## Ni2MnRhSe8 (space group C2/m, #12)
r2SCAN results
remark: not the ground state; doubtful: it includes the strain energy of another functional's geometry
enthalpy of mixing ΔH_mix from the P-3m1 end members RhNi3Se8 and RhMn3Se8: 15.46 meV/atom